Simulation summary

4H-SiC (space group P63mc), C on Si's site next to Si on C's site, 4H polytype, charge +1, Cs symmetry, atom: the defect's C, with 3 C and 1 Si as neighbours by r2SCAN => highest single-atom vibrational wavenumber with all other atoms frozen 877 1/cm, ν̃_E (intermediate-stiffness axis, all other atoms fixed) 644 1/cm, Einstein wavenumber along the softest principal axis (all other atoms fixed) 585 1/cm